First-principles data

Formula  Space group  Case  Theory  Remark  Surface energy [J m⁻²]
(1 0 0) Mg2HgZn2Se5 surface  I-4m2  thickness t = 6.2 Å  DFT-PBEsol  -  0.4
EuCd2Sb2  P-3m1  (0001) surface, 22.3 Å film  DFT-PBEsol  -  0.4
(10-10) Sc4RhCu2Ga surface  R-3m  thickness t = 5.3 Å  r2SCAN+D3(BJ)  -  1.9
Ni5Ga2Si  I4/mmm  (100) surface, 3.6 Å film  r2SCAN+rVV10  doubtful: it includes the strain energy of another functional's geometry  2.0
(1 1 0) YAuCuIn surface  F-43m  thickness t = 7.1 Å  rMS-RPBEl  doubtful: it includes the strain energy of another functional's geometry  1.0
(1 0 0) LaSc2Ga4 surface  Immm  thickness t = 10.2 Å  hybrid DFT (HSE06)  doubtful: it includes the strain energy of another functional's geometry  1.4
Pd3CuZn  Cmcm  (001) surface, 8.1 Å film  DFT (r2SCAN)  -  1.6
LaYBiTe  R3m  (11-20) surface, 6.7 Å film  DFT (LDA)  doubtful: it includes the strain energy of another functional's geometry  1.0
PbCd4Te5  Imm2  (100) surface, 9.2 Å film  DFT (LDA)  doubtful: it includes the strain energy of another functional's geometry  0.3
(1 1 0) ZrPdAg surface  I4mm  thickness t = 12.3 Å  r2SCAN+SOC  -  1.5
YScGa  P4/nmm  (100) surface, 6.4 Å film  DFT (r2SCAN)  -  1.3
(1 0 0) VCo4Ga3 surface  I4/mmm  thickness t = 10.0 Å  MACE-MPA-0 (machine-learned potential)  -  1.6